## the gas-phase dissociative ionization e⁻ + ZrCl3(OAc) → ZrCl3⁺ + OAc + 2 e⁻
B2GP-PLYP-D3(BJ)//ωB97X-D3(BJ) results
remark: not checked against measurements
E_th (thermochemical, 0 K): 13.20 eV

## gas-phase dissociative ionization e⁻ + AcOtBu → (CH3)3COC(O)CH2⁺ (rearranged) + H + 2 e⁻, parent molecule: tert-butyl acetate
B2GP-PLYP-D3(BJ)//ωB97X-D3(BJ) results
remark: this method's mean absolute error is over its lab check's limit
E_th (thermochemical, 0 K): 12.00 eV

## the gas-phase ion-pair formation e⁻ + RhCl(NH2) → Rh(NH2)⁺ + Cl⁻ + e⁻
r2SCAN-D4//ωB97X-D3(BJ) results
remark: not checked against measurements; a ground state's spin is unsure
E_th (thermochemical, 0 K): 7.44 eV

## SiCl3⁺ + SiCl + 2e⁻ fragmentation channel of gas-phase Si(SiCl3)Cl under electron impact
PBE0-D3(BJ)//ωB97X-D3(BJ) results
remark: not checked against measurements
E_th (thermochemical, 0 K): 10.44 eV

## dissociative electron ionisation of an isolated InBrI molecule into InI⁺, atomic bromine and 2 outgoing electrons
CCSD(T)//ωB97X-D3(BJ) results
remark: not checked against measurements
E_th (thermochemical, 0 K): 10.24 eV

## gas-phase DEA channel PH2(CH=CH2) + e⁻ → PH2⁻ + C2H3
CCSD(T)//ωB97X-D3(BJ) results
remark: not checked against measurements
E_th (thermochemical, 0 K): 2.19 eV

## gas-phase dissociative ionization e⁻ + CoCp(CO)(PH3) → CoCp(CO) + PH3⁺ + 2 e⁻
PBE0-D3(BJ)//ωB97X-D3(BJ) results
remark: not checked against measurements; the double hybrid and the other functionals disagree
E_th (thermochemical, 0 K): 10.55 eV

## gas-phase ion-pair dissociation e⁻ + GeCl4(NH3) → GeCl3(NH3)⁺ + Cl⁻ + e⁻
ωB97M-V//ωB97X-D3(BJ) results
remark: not checked against measurements
E_th (thermochemical, 0 K): 6.26 eV

## gas-phase DEA channel Nb(NH2)4 + e⁻ → Nb(NH2)3 + NH2⁻
PBE0-D3(BJ)//ωB97X-D3(BJ) results
remark: not checked against measurements
E_th (thermochemical, 0 K): 3.33 eV

## ionizing collision of an electron with a free YCl molecule yielding Y + Cl⁺ + 2e
CCSD(T)//ωB97X-D3(BJ) results
remark: not checked against measurements; an atom's spin-orbit lowering may be too small
E_th (thermochemical, 0 K): 18.19 eV

## gas-phase dissociative ionization e⁻ + AlCl(OiPr) → Al(OiPr) + Cl⁺ + 2 e⁻
ωB97M-V//ωB97X-D3(BJ) results
remark: not checked against measurements
E_th (thermochemical, 0 K): 15.80 eV

## the gas-phase dissociative ionization e⁻ + WCl5(NHMe) → WCl4(NHMe) + Cl⁺ + 2 e⁻
ωB97M-V//ωB97X-D3(BJ) results
remark: not checked against measurements
E_th (thermochemical, 0 K): 14.79 eV

## gas-phase dissociative ionization e⁻ + SnCl(OEt) → Sn(OEt) + Cl⁺ + 2 e⁻
r2SCAN-D4//ωB97X-D3(BJ) results
remark: not checked against measurements
E_th (thermochemical, 0 K): 17.24 eV

## the gas-phase dissociative electron attachment e⁻ + Hf(NCO)3 → Hf(NCO)2 + NCO⁻
B2GP-PLYP-D3(BJ)//ωB97X-D3(BJ) results
remark: not checked against measurements
E_th (thermochemical, 0 K): 1.85 eV

## Nb⁻ + H channel of DEA to gaseous NbH
PBE0-D3(BJ)//ωB97X-D3(BJ) results
remark: not checked against measurements; an atom's spin-orbit lowering may be too small
E_th (thermochemical, 0 K): 2.06 eV

## the gas-phase dissociative ionization e⁻ + AlH3(CO) → AlH2(CO) + H⁺ + 2 e⁻
B2GP-PLYP-D3(BJ)//ωB97X-D3(BJ) results
remark: not checked against measurements
E_th (thermochemical, 0 K): 16.73 eV